First-principles data

Cr₂Mo₃W₃N₈ (P3m1, no. 156), substitutional tin impurity at the molybdenum site (Sn_{Mo}) (site 2 of 3), Sn doping level: 11.1% / GGA-PBEsol (remark: doubtful) / electronic DOS in a window of about ±0.4 eV centered on the Fermi energy 0.440 states/eV per atom / total spin magnetic moment of the cell 0.002 μB / largest atomic spin magnetic moment 1.384 μB
Au₂TaNb₂ (Fmmm, no. 69) / vdW-DF3-opt1 / electronic DOS in a window of about ±0.4 eV centered on the Fermi energy 0.661 states/eV per atom
WCrB (Pnma) / HSE / electronic DOS in a window of about ±0.4 eV centered on the Fermi energy 0.448 states/eV per atom
Fe₃VZr₂ (P6₃/mmc, no. 194), substitutional tantalum impurity at the vanadium site (Ta_{V}), 1/6 substitution / GGA-PBEsol / electronic DOS in a window of about ±0.4 eV centered on the Fermi energy 1.154 states/eV per atom / spin polarization around the Fermi energy -14.63 % / total spin magnetic moment of the cell 13.67 μB / largest atomic spin magnetic moment 1.147 μB